[r2SCAN+rVV10] hydrogenated amorphous silicon carbonitride (SiCN:H) with 39% H (modelled as Si36N22C28H54), reaction Si-H + NH3 → Si-NH2 + H2 of one molecule with one Si-H bond, at one 1.49 Å bond picked as typical, with the attacked Si bonded to 2 H and 2 C, and the leaving H to 1 Si, with the molecule beside it, before it reacts (remark: the glass is a bond-switching model): net Bader charge of the silicon atom under attack = 2.71 e, Bader charge q(H) of the leaving atom = -0.68 e, net Bader charge on the reacting molecule's N = -1.18 e, q_Bader(transferred H) = 0.39 e
[r2SCAN+rVV10] carbon-doped oxide (SiCOH) with two CH3 for every three Si (amorphous Si27C18O45H54 model), reaction Si-O + H2 → Si-H + H-O of one molecule with one Si-O bond, at one 1.61 Å bond picked as typical, with the attacked Si bonded to 4 O, and the leaving O to 2 Si at an angle of 145° to the bond, with the molecule beside it, before it reacts (remark: the glass is a bond-switching model): net Bader charge of the silicon atom under attack = 3.27 e, Bader charge q(O) of the leaving atom = -1.64 e, Bader charge on the attacking H atom of the molecule = 0.02 e, q_Bader(transferred H) = -0.02 e